First-principles data

YMoB4 (Pbam), (010) surface; r²SCAN; surface energy: 2.76 J/m^2